We ran HISS on near-interface V_O, SiO₂ on Si-strained Si₀.₅Ge₀.₅(001) (2.0 Å into the amorphous SiO2 from interface 1, total charge 0, reaction: Si-Si + HF → Si-F + H-Si) (remark: one path at one site in one model; an end point may not be fully relaxed; more than one step, with one saddle converged; not checked against measurements) and found that its saddle-point energy relative to the neutral site and HF at infinite separation is 1.13 eV.